PBEsol ΔSCF on r2SCAN+rVV10 geometries run on clean (110) surface of RuAl, surface Ru atom (bonded to 6 Al and 4 Ru, and to Cl of the adsorbate; 0.1 Å above the adsorbate-free surface's top heavy atom; one of 2 alike) beside reacted SiH2Cl2 (split into ClSi (on Ru), 2 × H (on Ru) and Cl (on Al and Ru)), coverage 1.00 × 10¹⁴ cm⁻² (remark: its lab check passed, but had no case like this; other products may be lower) finished: binding energy offset of the ruthenium 3d5/2 photoemission peak from the substrate's own peak = 0.02 eV